Relaxed structures from a DFT study of interstitial O near the interface of monoclinic HfO2(001) on amorphous SiO2

They can include metastable forms and reference structures, such as a clean host or a free molecule. Learned potentials proposed many of the starting structures, and made any amorphous part.

A periodic cell (Hf100O357Si78), relaxed in HSE06:
535
Lattice="11.5873 11.5557 0 -11.3424 11.5557 0 0 0 26.6217" pbc="T T T"
O 3.451 11.26 0.028
O 2.608 13.739 0.027
O -0.971 1.823 0.109
O 0.537 4.072 0.051
O 2.863 8.616 0.066
O -3.532 8.8 0.085
O 7.957 8.824 0.096
O -7.995 11.323 0.105
O 3.022 20.18 0.122
O 1.167 6.722 0.192
O -0.491 13.231 0.196
O 0.675 15.68 0.195
O -5.169 15.703 0.326
O 6.4 15.714 0.254
O 1.331 18.306 0.253
O -1.796 5.314 0.5
O 0.593 9.297 0.525
O -8.54 13.854 0.524
O 0.722 20.882 0.497
Hf 5.638 11.36 0.631
O -3.801 11.837 0.65
O 7.523 11.841 0.646
O -1.717 16.876 0.584
O 5.457 7.023 0.747
Hf -5.686 11.435 0.664
Hf 3.549 6.784 0.937
O -6.074 6.982 0.918
Hf -1.471 9.021 0.965
Hf -1.33 20.57 0.966
Hf 3.584 18.299 1.059
Hf 0.789 2.226 1.22
Hf -3.622 4.51 1.258
Hf 4.992 14.799 1.329
Hf -3.572 16.046 1.278
Hf 9.219 12.346 1.406
Hf -2.086 12.383 1.397
Hf 1.214 13.851 1.442
Hf -6.604 14.751 1.391
Hf 2.396 10.085 1.527
Hf 0.143 5.588 1.582
Hf -9.031 10.107 1.557
Hf 0.231 17.172 1.636
Hf -4.659 8.009 1.672
Hf 6.826 7.986 1.675
O 3.63 4.906 1.762
O 1.375 11.849 1.832
O -10.138 11.869 1.782
O -2.955 14.256 1.804
O 8.451 14.254 1.833
O 3.781 16.358 1.802
O 5.857 9.726 1.869
O -5.609 9.758 1.883
O -0.833 7.353 1.998
O -0.688 18.957 2.048
O -1.3 10.697 2.391
O 10.117 10.701 2.397
O -5.847 13.008 2.362
O 5.566 13.136 2.434
O 0.92 3.778 2.54
O -3.704 6.185 2.459
O -3.61 17.736 2.486
O -8.166 8.381 2.596
O 3.297 8.372 2.553
O -0.634 1.746 2.735
O -2.842 8.689 2.71
O 8.608 8.684 2.716
O 3.901 10.996 2.718
O 3.119 14.1 2.719
O 0.953 15.471 2.67
O 1.689 6.278 2.815
O -7.616 10.974 2.814
O -0.454 13.311 2.809
O -5.015 15.567 2.841
O 6.424 15.596 2.802
O 1.913 17.813 2.809
O -1.147 5.113 3.208
O -7.779 14.417 3.233
O 1.262 9.723 3.27
O -3.132 12.139 3.285
O 8.252 12.128 3.288
O -1.083 16.709 3.262
O 1.371 21.286 3.271
O -5.503 7.645 3.54
O 5.886 7.594 3.491
Hf -11.12 11.553 3.648
Hf 2.633 4.623 3.692
Hf -1.964 6.984 3.702
Hf 4.84 9.361 3.732
Hf 0.34 11.534 3.666
Hf -4.187 13.827 3.683
Hf 7.26 13.859 3.715
Hf 2.766 16.049 3.704
Hf -1.863 18.555 3.731
Hf -6.621 9.37 3.756
Hf 4.029 12.626 3.94
Hf -7.37 12.618 4.038
Hf -0.591 3.354 4.145
Hf 1.776 7.936 4.13
Hf -2.801 10.314 4.087
Hf 8.663 10.314 4.098
Hf 1.905 19.477 4.134
Hf -5.145 5.731 4.159
Hf -0.529 14.937 4.175
Hf -5.023 17.25 4.188
O -4.812 10.087 4.449
O -9.405 12.357 4.413
O 4.441 17.036 4.4
O -2.586 3.041 4.505
O 4.323 5.405 4.482
O 6.65 10.044 4.451
O 2.027 12.316 4.487
O -2.516 14.616 4.53
O -0.233 7.561 4.568
O -0.107 19.101 4.584
O 10.545 10.565 5.043
O -5.475 12.888 5.04
O 4.096 14.629 5.047
O 1.32 3.645 5.099
O -3.232 5.953 5.114
O -0.933 10.545 5.057
O 5.968 12.864 5.05
O 1.397 15.129 5.142
O -3.133 17.511 5.145
O -7.82 8.256 5.167
O 3.645 8.271 5.154
O -0.307 1.478 5.336
O 4.348 10.757 5.306
O 2.072 6.09 5.414
O -2.513 8.398 5.368
O -7.087 10.728 5.363
O -0.263 13.018 5.38
O -4.752 15.362 5.409
O 6.787 15.365 5.364
O 2.186 17.586 5.418
O -2.386 19.961 5.376
O -0.945 4.406 5.939
O 1.36 8.997 5.915
O -3.202 11.3 5.927
O 8.278 11.316 5.92
O -7.744 13.603 5.911
O 3.666 13.571 5.936
O 1.491 20.52 5.923
O -5.505 6.585 6.047
O -0.859 15.945 5.99
O 5.95 6.613 6.055
Hf 1.594 1.747 6.285
Hf -2.942 4.08 6.331
Hf -0.615 8.633 6.338
Hf -5.193 10.973 6.304
Hf 6.266 11.005 6.269
Hf 1.535 13.29 6.33
Hf -0.483 20.18 6.345
Hf 3.931 6.376 6.377
Hf -2.881 15.626 6.371
Hf 4.05 17.924 6.357
Hf 3.101 9.684 6.732
Hf -1.493 11.96 6.737
Hf 10.028 11.984 6.704
Hf -6.029 14.323 6.725
Hf 5.517 14.398 6.721
Hf 0.785 5.081 6.786
Hf -3.764 7.358 6.784
Hf -8.361 9.659 6.751
Hf 0.889 16.627 6.806
Hf -3.65 18.926 6.801
O -9.332 11.449 7.04
O 4.358 4.547 7.143
O -4.761 9.128 7.095
O 6.706 9.146 7.093
O 2.151 11.494 7.069
O 9.099 13.809 7.131
O -0.146 6.869 7.235
O -2.398 13.795 7.151
O 4.521 16.135 7.184
O -0.028 18.418 7.251
O -0.464 21.843 7.64
O 1.652 3.367 7.712
O -0.597 10.283 7.658
O -5.145 12.615 7.666
O 6.34 12.633 7.652
O 1.747 14.899 7.733
O -2.893 5.663 7.766
O -7.472 7.954 7.764
O 3.992 7.987 7.758
O -2.782 17.225 7.792
O 0.106 1.299 7.946
O -6.685 10.522 7.941
O 4.779 10.552 7.906
O 2.451 5.933 8.04
O -2.116 8.198 8.031
O 0.186 12.844 7.974
O -4.332 15.193 8.013
O 7.131 15.192 7.968
O 2.559 17.465 8.046
O -1.989 19.758 8.034
O 2.004 9.319 8.5
O -2.545 11.635 8.538
O 8.954 11.648 8.514
O -7.064 14.001 8.547
O 4.389 13.997 8.502
O 2.13 20.863 8.513
O -0.311 4.716 8.609
O -0.196 16.272 8.642
O -4.801 7.042 8.674
O 6.655 7.053 8.683
Hf -5.802 8.811 8.941
Hf 5.663 8.83 8.924
Hf -10.379 11.122 8.873
Hf 1.087 11.116 8.894
Hf -3.445 13.439 8.92
Hf 8.036 13.429 8.892
Hf 3.321 4.22 8.975
Hf 3.446 15.771 8.982
Hf -1.231 6.519 9.062
Hf -1.118 18.078 9.079
Hf -6.646 12.162 9.291
Hf 4.819 12.177 9.271
Hf 0.16 2.903 9.369
Hf -4.368 5.222 9.436
Hf 2.487 7.571 9.45
Hf -2.093 9.826 9.373
Hf 9.378 9.841 9.355
Hf 0.268 14.465 9.405
Hf -4.25 16.78 9.451
Hf 2.609 19.111 9.454
O -4.081 9.535 9.736
O 7.39 9.55 9.72
O -8.641 11.825 9.664
O 2.826 11.821 9.677
O -1.825 2.446 9.86
O 0.525 7.115 9.922
O -1.716 13.997 9.89
O 5.218 16.443 9.873
O -6.254 16.464 9.865
O 0.649 18.661 9.931
O -0.213 10.141 10.213
O 6.703 12.408 10.243
O -0.087 21.699 10.198
O 2.019 3.19 10.306
O -4.764 12.407 10.265
O 2.137 14.748 10.32
O -2.504 5.383 10.383
O -7.041 7.743 10.387
O 4.419 7.752 10.384
O -2.387 16.947 10.42
O 0.463 1.002 10.546
O -6.331 10.235 10.516
O 5.133 10.242 10.498
O -4.015 14.859 10.546
O 7.46 14.853 10.512
O 2.827 5.615 10.635
O 0.586 12.554 10.561
O 2.959 17.164 10.642
O -1.775 7.923 10.731
O -1.649 19.48 10.729
O 2.106 8.848 11.103
O -2.5 10.95 11.149
O 8.968 10.96 11.131
O -7.031 13.183 11.073
O 4.436 13.203 11.051
O 2.231 20.388 11.109
O -0.214 3.882 11.245
O -0.098 15.43 11.272
O -4.747 6.127 11.506
Hf -9.028 12.773 11.527
Hf 2.444 12.775 11.533
O -4.637 17.686 11.52
Hf -2.249 3.632 11.571
Hf 4.7 5.937 11.628
Hf -4.41 10.462 11.61
Hf 7.06 10.464 11.593
Hf -2.137 15.188 11.605
Hf 4.833 17.483 11.63
Hf 0.112 8.257 11.713
Hf 0.238 19.806 11.714
Hf -0.715 11.537 11.844
Hf 10.754 11.537 11.827
Hf -5.223 13.761 11.805
Hf 6.25 13.765 11.782
Hf -7.617 9.471 11.898
Hf 3.852 9.475 11.889
Hf 1.551 4.6 12.027
Hf 1.677 16.155 12.042
O -8.453 11.143 12.338
O 3.026 11.149 12.346
Hf -3.059 7.037 12.394
O -3.95 8.763 12.385
O 7.525 8.765 12.367
Hf -2.934 18.591 12.386
O -6.341 15.42 12.495
O 5.136 15.423 12.489
O 1.457 6.883 12.573
O 1.585 18.429 12.58
O -0.454 9.839 12.715
O -0.331 21.395 12.705
O 2.534 2.898 12.847
O -1.715 13.206 12.809
O 9.756 13.214 12.783
O -4.147 12.23 12.885
O 7.324 12.237 12.864
O 2.667 14.454 12.855
O -7.457 7.708 12.993
O 3.998 7.716 12.992
O 7.736 14.635 13.024
O -2.123 4.952 13.068
O -6.021 10.514 13.089
O 5.457 10.514 13.075
O -3.737 14.627 13.053
O -1.997 16.495 13.107
O -0.988 7.075 13.181
O -10.661 12.208 13.155
O 0.811 12.209 13.161
O -0.862 18.622 13.171
O 3.28 5.399 13.27
O 3.411 16.947 13.274
Si -7.355 14.671 13.546
Si 4.126 14.673 13.543
O 0.466 4.784 13.645
Si 2.71 6.89 13.589
O -6.573 13.163 13.604
O 4.903 13.163 13.587
Si 8.369 13.269 13.629
Si 2.843 18.439 13.59
Si -3.104 13.259 13.655
O 0.594 16.336 13.66
Si -0.889 5.579 13.928
Si -0.756 17.139 13.945
Si -6.322 11.614 14.239
Si 5.155 11.616 14.223
O 1.596 9.82 14.273
O 1.722 21.376 14.264
O -3.403 6.919 14.369
O -3.276 18.483 14.363
Si -10.652 11.274 14.465
Si 0.822 11.28 14.474
O 2.301 7.408 15.067
O -0.683 11.014 15.064
O 10.774 11.001 15.058
O -7.558 11.066 15.077
O 3.922 11.065 15.064
O -7.461 15.079 15.059
O 4.041 15.084 15.056
O 2.438 18.963 15.066
O -3.155 13.233 15.277
O 8.322 13.245 15.25
O -5.218 11.806 15.388
O 6.261 11.813 15.37
O -1.08 5.351 15.521
Si 1.617 8.801 15.545
O -0.92 16.948 15.546
Si 1.736 20.35 15.531
O -2.494 9.086 15.551
O 8.959 9.087 15.58
O -9.851 11.957 15.719
O 1.633 11.956 15.724
Si -3.234 7.645 15.781
Si -3.129 19.198 15.78
O 0.189 20.178 15.935
O 0.077 8.653 15.986
Si -1.117 9.766 16.014
Si -0.988 21.305 16.01
Si -4.466 12.941 16.239
Si 7.022 12.942 16.222
Si -8.583 11.127 16.305
Si 2.906 11.127 16.3
O -4.683 7.837 16.444
O 6.754 7.842 16.418
O -5.355 14.295 16.434
O 6.131 14.291 16.447
Si -6.747 15.139 16.492
Si 4.741 15.14 16.496
O -9.022 9.598 16.679
O 2.473 9.597 16.677
O 4.769 5.156 16.786
O 4.912 16.712 16.801
O -2.42 6.872 16.98
O -2.343 18.41 16.988
Si -1.21 5.811 17.061
Si -1.096 17.392 17.087
O 0.17 6.503 17.541
O -1.269 10.327 17.502
O 10.267 10.29 17.51
O -7.819 14.52 17.515
O 3.652 14.524 17.503
O -7.953 11.877 17.573
O 3.547 11.88 17.561
O 0.24 18.14 17.605
O -6.894 7.709 17.651
O 4.571 7.702 17.676
O -4.156 12.333 17.701
O 7.362 12.316 17.669
Si -5.383 8.305 17.803
Si 6.081 8.308 17.792
Si 4.204 6.141 17.946
O -5.137 9.889 17.881
O 6.327 9.893 17.87
Si 4.307 17.71 17.929
O 2.722 17.562 18.079
O -1.458 4.645 18.201
O 2.629 5.974 18.152
O -1.313 16.21 18.217
Si -8.276 13.248 18.379
Si 3.21 13.248 18.368
O 1.495 1.719 18.71
Si -4.441 11.082 18.72
Si 7.057 11.076 18.695
O 1.637 13.257 18.692
Si 1.192 6.329 18.77
Si 1.32 17.921 18.776
Si -1.414 10.588 19.072
Si 10.082 10.56 19.075
O -4.842 7.684 19.213
O 6.662 7.69 19.188
O 4.994 5.651 19.264
O 5.036 17.236 19.287
O -3.006 10.709 19.387
O 8.485 10.67 19.358
O -0.596 11.924 19.434
O 10.878 11.906 19.448
O 1.284 7.68 19.625
Si -0.774 4.35 19.674
O 0.638 5.14 19.712
O -7.374 13.283 19.699
O 4.122 13.297 19.682
Si -0.614 15.914 19.684
O 0.794 16.716 19.713
O 1.472 19.254 19.655
O 5.987 11.412 19.847
Si 0.522 13.004 19.844
Si 0.381 1.456 19.858
O -0.74 9.374 19.905
O -5.534 11.378 19.867
O -0.58 20.92 19.934
O -0.473 2.807 19.999
O -0.303 14.372 19.998
Si -5.363 6.422 20.078
Si 6.157 6.428 20.06
O -4.132 5.422 20.314
O -3.943 17.009 20.327
O 1.805 10.089 20.4
Si 0.7 8.897 20.481
O -9.637 10.113 20.471
Si 0.863 20.458 20.515
Si -6.527 12.34 20.688
Si 4.96 12.339 20.665
O -1.705 4.845 20.901
O -1.533 16.403 20.924
O -10.16 12.546 21.209
O 1.328 12.514 21.181
Si -3.166 4.997 21.537
O -6.015 6.801 21.521
O 5.478 6.819 21.487
Si 2.223 11.187 21.531
O 3.822 11.495 21.48
O -5.501 13.267 21.504
O 5.948 13.256 21.536
Si -9.265 11.231 21.597
O -7.664 11.549 21.565
Si -2.997 16.553 21.553
O 0.514 8.475 22.037
O -6.098 15.746 21.989
O 5.319 15.728 22.018
O -3.579 15.133 22.137
O 0.685 20.024 22.069
O 7.851 15.142 22.154
Si -5.079 14.546 22.368
Si 6.356 14.541 22.4
Si 5.05 5.694 22.567
Si 5.151 17.231 22.608
O -3.179 6.19 22.656
O -3.024 17.72 22.699
O 1.795 10.529 22.958
O -9.744 10.602 23.034
O 3.556 5.812 23.107
O 3.681 17.386 23.191
Si 0.748 9.342 23.384
Si 0.889 20.874 23.427
O -5.435 5.785 23.873
O -0.663 9.915 23.898
O -5.268 14.01 23.893
O 6.184 14.014 23.929
O -5.326 17.385 23.855
Si -4.062 6.595 23.969
Si -3.927 18.141 23.992
O -0.546 21.344 23.982
O -4.38 8.15 24.234
O 7.144 8.153 24.24
O 10.281 12.238 24.331
O -0.239 2.977 24.423
O 1.732 4.623 24.356
O -1.322 12.335 24.435
O -3.173 10.368 24.461
O 8.294 10.401 24.485
O 3.754 12.8 24.461
O 1.813 16.336 24.461
Si 3.232 5.148 24.555
O 1.291 8.405 24.585
O -7.798 12.978 24.601
O 0.146 14.416 24.552
Si 3.352 16.707 24.635
O 1.492 19.953 24.609
O -0.711 5.505 24.744
Si -1.67 10.794 24.787
Si 9.819 10.755 24.803
O -0.67 16.896 24.828
Si 4.891 13.903 24.879
Si -6.515 13.972 24.896
O -7.172 15.433 24.928
O 4.206 15.352 24.924
Si 0.349 4.342 25.062
Si -0.364 1.605 25.216
O 1.257 12.071 25.222
Si -0.095 12.997 25.239
Si 0.503 15.847 25.193
O -3.273 6.046 25.272
Si -4.181 9.391 25.27
Si 7.301 9.391 25.281
O -3.188 17.573 25.319
Si -1.74 6.23 25.747
O 3.443 6.188 25.711
O -5.483 10.214 25.707
O 5.962 10.172 25.697
Si 2.776 12.417 25.713
O -10.2 12.646 25.694
Si -1.648 17.723 25.798
O 3.649 17.68 25.831
O -1.288 7.735 25.988
Si -8.558 12.647 25.996
O -1.165 19.226 26.023
Si 1.356 8.206 26.179
Si 1.527 19.775 26.209
O -1.498 10.727 26.404
O 9.95 10.765 26.423
O -6.103 13.381 26.368
O 5.283 13.379 26.39
